DFT results

| crystal | space group | case | functional | remark | result |
|---|---|---|---|---|---|
| InGaAlP3 | Cm | - | PET-OMat-S+D3(BJ) (machine-learned potential) | - | lowest zone-center optical phonon frequency (negative if imaginary) 51.51 cm^-1 |
| Cd4SeTe3 | Pm | - | WC | doubtful: it includes the strain energy of another functional's geometry | energy measured from that of the Cm ordering with an unlike-pair fraction of 42% -2.020 meV/atom |
| W4SSe7 | P3m1 | +2.4% uniaxial strain along [1-100] | TASK | - | computed E_g 0.79 eV |
| Sb2Te3 | - | sheet | GGA-PBE | - | conduction band minimum below the vacuum level 4.35 eV |
| Sr3Nb2S7 | C2/m | at 1 GPa | GGA-PBEsol | - | lattice constant a 6.713 Å; b 6.710 Å; unit cell dimension c 12.54 Å; theoretical density 4.109 g/cm3; average nearest-neighbour interatomic distance 2.550 Å |
| CSiO4 | F-43m | - | GGA-PBEsol | - | mean atomic volume 13.5 A^3/atom |
| TiSi2O6 | C2 | -0.75% biaxial strain in the (001) plane | LDA | - | mean atomic volume 13.0 A^3/atom |
| MgIn2S2Se2 | C2 | - | PET-OMat-S (machine-learned potential) | - | mean atomic volume 28.0 A^3/atom |